First-principles data

tetragonal (P42/nmc) ZrO2 co-doped with 12.5 at.% Y and 6.25 at.% Mo (cation basis), cell and ions relaxed to zero stress, single Zr26Y4Mo2O64 SQS cell by DFT-HSE06 (remark: the same calculation in r2SCAN+rVV10 missed its lab check; the tetragonal cell is distorted, and is tetragonal only on average) -> direction-averaged clamped-strain static permittivity 35.3, minimum principal static dielectric constant (clamped, constant strain) 23.2, second-largest principal static permittivity at constant strain 37.3, ε_max^S (static, largest principal value) 45.4
monoclinic (P21/c) Hf0.5Zr0.5O2 with Gd on 12.5% of the cation sites and compensating vacancies on 3.12% of the O sites, stress-free, one quasi-random Hf14Zr14Gd4O62 cell by DFT (LDA) -> direction-averaged clamped-strain static permittivity 18.3, minimum principal static dielectric constant (clamped, constant strain) 15.6, second-largest principal static permittivity at constant strain 18.7, ε_max^S (static, largest principal value) 20.4
polar orthorhombic (Pca21) Hf0.5Zr0.5O2 with Gd on 6.25% of the cation sites and compensating vacancies on 1.56% of the O sites, (111) film at +2% biaxial strain, one quasi-random Hf15Zr15Gd2O63 cell by DFT-PBEsol (remark: not checked against measurements) -> direction-averaged clamped-strain static permittivity 28.1, low-frequency dielectric constant along the growth direction at constant strain 26.6, mean optical dielectric constant 5.25, static dielectric tensor component ε11 at fixed strain, with 1 along the long axis a 22.8, strain-clamped static dielectric constant εbb 29.7, polar-axis (c) static dielectric constant, strain-clamped 31.9
SrTiO3 in its perovskite form, (001) film clamped to the lattice of SrNbO3, space group Ima2, pseudocubic axes a ≤ b, single domain at 0 K and fixed strain by DFT-PBEsol (remark: the same calculation in r2SCAN+rVV10 missed its lab check; the cell is polar, so this may be a frozen ferroelectric's response; omits the quantum motion that keeps real SrTiO3 non-polar) -> mean static relative permittivity 54.4, static k value in the film thickness direction 69.7, static dielectric constant ε0 in the a direction 46.7, b-axis static k value 46.7, static εr along c 69.7
tetragonal (P42/nmc) HfO2, clamped to the polar phase's (011) plane at +3% biaxial strain, in its own lowest orientation by DFT-r2SCAN (remark: the same calculation in r2SCAN+rVV10 missed its lab check; the tetragonal cell is distorted, and is tetragonal only on average) -> direction-averaged clamped-strain static permittivity 25.9, ε⊥ at constant strain (4-fold axis in-plane) 33.1, minimum principal static dielectric constant (clamped, constant strain) 18.6, second-largest principal static permittivity at constant strain 25.8, ε_max^S (static, largest principal value) 33.1
polar orthorhombic (Pca21) ZrO2 with Ge on 12.5% of the cation sites, with the dopants filling adjacent cation planes in turn, normal to the polar phase's a axis, stress-free, Zr28Ge4O64 cell by DFT-HSE06 -> direction-averaged clamped-strain static permittivity 24.7, static dielectric tensor component ε11 at fixed strain, with 1 along the long axis a 19.9, strain-clamped static dielectric constant εbb 25.9, polar-axis (c) static dielectric constant, strain-clamped 28.3
tetragonal (P42/nmc) ZrO2 doped with Sn on 6.25% of the cation sites, plus uncompensated vacancies on 3.12% of the O sites, cell and ions relaxed to zero stress, single Zr30Sn2O62 SQS cell by DFT-PBEsol (remark: the same calculation in r2SCAN+rVV10 missed its lab check) -> direction-averaged clamped-strain static permittivity 43.7, minimum principal static dielectric constant (clamped, constant strain) 21.1, second-largest principal static permittivity at constant strain 53.4, ε_max^S (static, largest principal value) 56.6
SrSnO3 in its perovskite form, monodomain Pnma phase, (110) film biaxially strained by -2%, pseudocubic setting with a ≤ b, fixed-strain response at 0 K by DFT-PBEsol (remark: not checked against measurements) -> mean static relative permittivity 15.1, static k value in the film thickness direction 16.4, static dielectric constant ε0 in the a direction 15.4, b-axis static k value 15.4, static εr along c 14.7